Computed values

| compound | system | method | remark | solute segregation energy to the lowest-energy site from a substitutional site in bulk Rh (negative if bound) [eV] |
|---|---|---|---|---|
| fcc Rh symmetric tilt Σ5 (310)/[001] GB with Sn solute | one solute atom per 0.91 nm² | RPBE | the same calculation in r2SCAN missed its lab check | -0.53 |